Simulation summary

Task: estimate the r2SCAN+rVV10 result for a surface Ru atom (bonded to 9 Ru, and to 2 C of the adsorbate; 1.1 Å below the adsorbate-free surface's top heavy atom) beside intact adsorbed thiophene on Ru(0001), with a quarter layer of O in hcp hollows (2×2) (coverage 0.99 per nm²) (remark: partly dissociated, with a bond stretched by over 18%; a bond of the surface opens).
Answer: lower end of the Ru–Ru bond-length range 2.58 Å, longest Ru-Ru bond distance 2.82 Å, shortest Ru–C bond length to the adsorbate 2.17 Å and longest Ru–C bond length to the adsorbate 2.36 Å